* In2Al3PAs4 (Imm2): PET-OMAD-S+D3(BJ) (machine-learned potential) shear modulus (Hill average) 30.63 GPa, Young's modulus (Hill average) 80.07 GPa
* ordered CdS0.5Se0.5(11-20) slab (P3m1), 8.4 Å thin film: DFT (PBEsol) surface energy 0.3 J/m²